Crystal & Symmetry & Method & Remark & Result \\
\hline
Co$_{2}$PdPtNi$_{5}$ & Cm, #8 & HSE12 & doubtful: the cell isn't fully relaxed & mean atomic volume 13.0 A^3/atom \\
GaB$_{5}$N$_{6}$ & P$\bar{6}$2m, #189 & vdW-DF3-opt2 & doubtful & m$_{h}$* (harmonic average over directions) 0.942 mₑ \\